hafnium niobium vanadium nitride (HfNb₂V₃N₆) in P3m1, trigonal, point defect Sb_Nb (site 2 of 2), 1 of 8 replaced by r2SCAN => lattice constant a 2.910 Å, lattice constant c 16.18 Å, mean distance from the doped site to its 6 nearest neighbours 2.313 Å, change in volume per atom 1.197 %
lanthanum nickel tin phosphide (LaNi₂SnP) in P4/nmm, tetragonal, (100) surface, film thickness 10.6 Å by HSEsol => work function 3.84 eV
Zr-Co-Ni-Pt compound Zr₄CoNiPt₂ in Pm, monoclinic by r2SCAN => energy of formation -0.76 eV/atom
Zn-Ga-Al compound ZnGa₃Al₁₂ in P4/mmm, tetragonal by PBEsol => density of states within about 0.4 eV of the Fermi level 0.411 states/eV per atom